Simulation summary

When the V_N–Mn_Ga center in wurtzite gallium(III) nitride [P6_3mc] (charge -1, spin 2, about C1 symmetry, nucleus: Mn with 3 N at 2.10 to 2.14 Å, part of the defect and with the most spin) is calculated with PBEsol on HSE06 geometries (remark: not checked against measurements; may be spin-contaminated), the manganese-55 quadrupolar coupling constant is -37.7 MHz. We ran hybrid DFT (HSE06) on Mn on Y's site in cubic Y2O3 [Ia-3] (charge -1, spin 5/2, on the Y site with 6 O at a mean 2.28 Å, about S6 symmetry, nucleus: Mn with 6 O at 2.30 Å, part of the defect and with the most spin) (remark: not checked against measurements) and found that its manganese-55 quadrupolar coupling constant is 29.5 MHz and its nuclear quadrupole coupling asymmetry η is 0.00. We ran PBEsol on HSE06 geometries on a Mn_La center in hexagonal lanthanum(III) oxide [P-3m1] (charge +1, spin 3/2, about Cs symmetry, nucleus: Mn with 4 O at 1.76 to 1.83 Å, part of the defect and with the most spin) (remark: not checked against measurements; this charge is never the stable one) and found that its manganese-55 quadrupolar coupling constant is 66.4 MHz. We ran PBEsol on HSE06 geometries on a Mn_Hf center in HfSiO4 (hafnium orthosilicate) [I4_1/amd] (charge 0, spin 3/2, about C2v symmetry, nucleus: Mn with 6 O at 1.91 to 2.11 Å, part of the defect and with the most spin) (remark: not checked against measurements) and found that its manganese-55 quadrupolar coupling constant is -35.5 MHz. When a Mn_Ge center in tetragonal germanium oxide (charge -1, spin 2, about D2h symmetry, nucleus: Mn with 6 O at 1.92 to 2.04 Å, part of the defect and with the most spin) is calculated with hybrid DFT (HSE06) (remark: not checked against measurements), the manganese-55 quadrupolar coupling constant is -83.4 MHz and the nuclear quadrupole coupling asymmetry η is 0.48. We ran DD-PBE0 on HSE06 geometries on a Mn_Ga center in ZB gallium(III) arsenide (charge 0, spin 2, about C3v symmetry, nucleus: Mn with 4 As at 2.50 to 2.52 Å, part of the defect and with the most spin) (remark: not checked against measurements) and found that its manganese-55 quadrupolar coupling constant is 24.0 MHz.